r2SCAN run on monoclinic Ni4CuAgIn6 (P2/m) finished: mean distance between the copper site and the 10 closest atoms = 2.661 Å
PBEsol run on monoclinic Cu5AuAgIn5 (Cm) finished: mean distance between the copper site and the 10 closest atoms = 2.670 Å